DFT results

At the PBEsol at r2SCAN's lattice level, the Si–N complex (Si_Y–N_O) in C-type yttrium oxide (charge -2, C1 symmetry, local vibrational mode: the 3rd highest of 3, mainly a stretch of O-Si) (remark: its lab check passed, but had no case like this) shows a harmonic vibrational frequency of 636 cm⁻¹.

According to rev-vdW-DF2, the band of the rock of CH3 bonded to Al (mixed with the Al-C stretch of CH3 bonded to Al; the higher in wavenumber of 2 such; one mode per cell) at the reacting site after the step AlMe2(OiPr) → AlMe(OiPr)* + Me* on bare (110)-oriented Mo (1.1 nm² cell) (remark: such values missed their lab check in r2SCAN+rVV10; the product may have lower forms) has a harmonic frequency of 656 cm⁻¹.